Computed values

At the r2SCAN meta-GGA level, a neutral native Ni interstitial (Ni_{i}) in La2Ni4AgP3 in P-4m2, No. 115 (supercell of 30 atoms) shows a density of states within about 0.4 eV of the Fermi level of 0.502 states/eV per atom.
At the HSE06 hybrid DFT level, the (11-20) surface of Fe2PtNi in R-3m (6.5 Å film) shows a work function of 4.12 eV.
At the r2SCAN-L level, a neutral Ti vacancy in Ti6PdSn in Pm-3 (32-atom cell) shows a density of states within about 0.4 eV of the Fermi level of 1.304 states/eV per atom.
According to r2SCAN meta-GGA, the (11-20) surface of Cd2Zn3S3Se2 in R3m (6.0 Å film) has an ionization energy of 6.07 eV.
At the HSE06 hybrid DFT level, an In-for-Pd substitution (In_{Pd}) in Ca2PdNi3As4 in P-4m2, No. 115 (1/4 substitution) shows a substitution energy of 1.15 eV.
According to r2SCAN meta-GGA, Be2Si2PAs3 in C2, No. 5 has a lattice constant a of 11.77 Å, a lattice constant b of 5.283 Å, a lattice constant c of 5.276 Å and a β of the conventional cell of 116.5 °.
At the v2-sregTM level, Ni6ZnSn in P-6m2, No. 187 shows a density of states within about 0.4 eV of the Fermi level of 0.944 states/eV per atom, a spin polarisation near the Fermi level of -30.47 % and a largest spin moment on one atom of 0.242 μB.
According to B3PW91, Na substituting for K in KBS2 in R-3c (1 in 6) has a calculated widest gap near the Fermi level of 4.187 eV and a calculated gap between filled and empty levels of 4.187 eV.
According to AM05, an Au-for-Ag substitution (Au_{Ag}) in Ti4AgC3 in P63/mmc, No. 194 (x_Au = 25%) has a density of states within about 0.4 eV of the Fermi level of 0.461 states/eV per atom.
At the rVV10 level, an ultrathin sheet of SnTeS4 in C2/m, No. 12 (3 ML) shows a cleavage energy of 0.38 J/m².
At the HSE06 hybrid DFT level, D022 TaAl3 in I4/mmm shows a density of states within about 0.4 eV of the Fermi level of 0.114 states/eV per atom.
At the rev-vdW-DF2 level, the (110) V3W3N4 surface in P4mm, No. 99 (8.2 Å thick) shows a calculated band gap of 0.00 eV.
At the HSE06 hybrid DFT level, a Li-for-Cu substitution (Li_{Cu}) in ZrCuGa in Pnma, No. 62 (1/8 substitution) shows a density of states within about 0.4 eV of the Fermi level of 0.483 states/eV per atom.
At the HSE06 hybrid DFT level, the (0001) surface of Ta3Se4 in P63/m (8.5 Å film) shows a work function of 4.26 eV.
At the GGA-PBEsol level, Sn substituting for Bi in Cs2LiBi in Cmcm (1 in 8) shows a net spin moment of the cell of 1 μB and a largest spin moment on one atom of 0.230 μB.
At the GGA-PBEsol level, Rh4Fe in I4/mmm, No. 139 shows a volume of 13.1 Å³ per atom.